DFT results

[PBEsol] SrCaSn2O6 (space group Fm-3m, cubic), at 5 GPa: volume = 12.8 Å³/atom
[SevenNet-l3i5 (machine-learned potential)] PbBeS2 (space group R-3m, rhombohedral): elastic constant C11 = 42.83 GPa, elastic constant C12 = 95.06 GPa, elastic constant C13 = 45.09 GPa, elastic constant C33 = 153.5 GPa, elastic constant C44 = 30.44 GPa
[r²SCAN] LiBiO2 (space group P63/mmc, hexagonal): computed smallest direct gap = 2.558 eV
[WC] Ta4N (space group Pm-3m): density of states within about 0.2 eV of the Fermi level = 0.685 states/eV per atom
[PBE+D3(BJ)] Zr3Se2S4 (space group P-1, triclinic), (001) in-plane biaxial strain of -0.5%: hole mass (harmonic mean over directions) = 0.490 m_e, energy relative to the unstrained cell = 0.702 meV/atom, mean in-plane stress, positive in tension = -0.760 GPa
[r²SCAN] FeV2O5 (space group Cmcm, orthorhombic): largest spin moment on one atom = 3.720 μB
[PBE] PtNiAl3 (space group P3m1), +1.6% uniaxial strain along [1-100]: volume = 15.3 Å³/atom
[PBEsol] HfSnS4 (space group Pc): energy of formation = -0.92 eV/atom